Simulation summary

Calculations on Sc incorporated on the Hf sublattice next to Mg incorporated on the Hf sublattice (ScHf–MgHf) in polar orthorhombic HfO₂ (Pca2₁) (charge 0, spin 1/2, about C1 symmetry, nucleus: O with 2 Hf at 2.05 to 2.07 Å and 1 Sc at 2.16 Å, 2.67 Å from the atom with the most spin) with r²SCAN on HSE06 geometries (remark: a lower, rearranged state exists; the electron may be partly the host's own) yield a ¹⁷O nuclear quadrupole coupling e²Qq/h of 0.83 MHz and a N↑ − N↓ in the atom's Voronoi cell of 0.065 electrons.
Calculations on Y incorporated on the Zr sublattice (YZr) in m-ZrO₂ (charge 0, spin 1/2, about C1 symmetry, nucleus: O with 3 Zr at 2.06 to 2.18 Å, 2.68 Å from the atom with the most spin) with r²SCAN on HSE06 geometries (remark: a lower, rearranged state exists; the sign means little, as η is near 1) yield a ¹⁷O nuclear quadrupole coupling e²Qq/h of 1.11 MHz.
With PBEsol on HSE06 geometries, we obtain for Ge incorporated on the Al sublattice next to F incorporated on the O sublattice (GeAl–FO) in α-Al₂O₃ (charge +1, spin 1/2, about C1 symmetry, nucleus: O with 3 Al at 1.86 to 1.96 Å and 1 Ge at 1.91 Å, 1.91 Å from the atom with the most spin) (remark: this charge is never the stable one; the sign means little, as η is near 1) a ¹⁷O nuclear quadrupole coupling e²Qq/h of -2.91 MHz.